DFT results

According to HSE06, the (0001) surface of trigonal tellurium (7.9 Å thin film) has a theoretical bandgap energy of 0.00 eV. In the lab, bulk Te (P3121) shows a band gap of 0.32 eV (298 K).

According to HSE06@PBE, a sheet of BiSbI6 [R3] (2 layers) has a theoretical bandgap energy of 2.84 eV.

According to r²SCAN+rVV10, a film with its surfaces parallel to the (0001) planes of Ru (ruthenium) (~11 Å thick) has a theoretical bandgap energy of 0.00 eV.

At the PBE level, the (101) surface of SrFe2As2 (Sr-122) [I4/mmm] (3.7 Å thin film) (remark: doubtful) shows a theoretical bandgap energy of 0.33 eV.